Calculated properties

CrPdFe3Ni (R3m, #160)
functional: r2SCAN
near-Fermi-level density of states (DOS, window half-width ≈ 0.4 eV): 0.776 states/eV per atom
spin polarization near the Fermi level: -24.84 %
Γ-point frequency of the computational cell's topmost phonon branch: 371.7 1/cm
largest local spin magnetic moment μ_spin: 3.535 μB
alloy formation enthalpy from the F-43m parent compounds CrPdNi4 and CrPdFe4: -46.63 meV per atom

Be2CdS2Se (Cmc2_1, #36)
functional: PET-OMAD-S (machine-learned potential)
E_f: -0.86 eV per atom

ZrTiGe (P-62m, #189)
functional: LDA
E_f: -0.83 eV per atom

VNi (P2/m, #10), lattice fixed to that of VRh
functional: LDA
near-Fermi-level density of states (DOS, window half-width ≈ 0.4 eV): 1.405 states/eV per atom

Ba2H2BrI (P4mm)
functional: r2SCAN+D3(BJ)
E_f: -1.69 eV per atom

BaMgHfSe4 (P4/nbm)
functional: HSE06
calculated smallest valence-to-conduction band gap at the same k-point: 3.587 eV

MnCdZnO3 (P-3m1, #164)
functional: PBEsol
remark: not the ground state
magnetic moment per atom: 0.82 μ_B/atom

Hf2CN4 (P-3m1), +2% uniaxial strain along [0001]
functional: HSE06
a-axis length: 3.485 Å
c-axis length: 8.158 Å
density ρ: 8.225 g/cm^3
mean distance to the closest neighbouring atom: 1.708 Å
shortest bond length from C to its first coordination sphere: 1.226 Å
maximum first-shell C–neighbour separation r_max: 1.226 Å